DFT results

We ran r2SCAN on Ge1 Rh5 Sc2 Si2 (P4/mbm) and found that its absorption of a small sphere in water (400 to 700 nm) is 14 μm²/μm³ and its absorption of a small sphere in water (700 to 1350 nm) is 4.8 μm²/μm³.
We ran r2SCAN on Dy1 In1 Pt4 (F-43m) and found that its absorption of a small sphere in water (400 to 700 nm) is 12 μm²/μm³ and its absorption of a small sphere in water (700 to 1350 nm) is 4.6 μm²/μm³.